ordered Ge0.25Si0.75O2 (Immm, #71), +0.75% biaxial strain in the (001) plane / HSE06@PBE / calculated band gap: 5.70 eV
Sn3SeTe2 (P-3m1, #164) / PBE0 (remark: doubtful: the step to a band edge, which was taken from another method's bands, may not hold here) / calculated band gap: 0.28 eV
ordered SrZr0.5Ti0.5O3 (P4mm, #99) / DFT (r2SCAN) / calculated band gap: 3.02 eV
ordered Hf0.5Zr0.5SiO4 (I-4m2, #119), +3% uniaxial strain along [001] / optB86b-vdW / calculated band gap: 4.62 eV
Hf2TiS3Se3 (P3m1) / r2SCAN0 / calculated band gap: 1.63 eV
ordered Mg0.6Zn0.4O (R-3m, #166), at 2 GPa / PBE+U / calculated band gap: 2.93 eV
wurtzite AlSb / HSE06@PBE / calculated band gap: 1.58 eV; vs expt.: AlSb (zincblende, F-43m): band gap = 1.58 eV (300 K)
BiSb3Se2Te4, sheet, +1% uniaxial strain along a shortest lattice vector, other dimensions held / HSE06@PBE (remark: doubtful: the step to a band edge, which was taken from another method's bands, may not hold here) / calculated band gap: 1.05 eV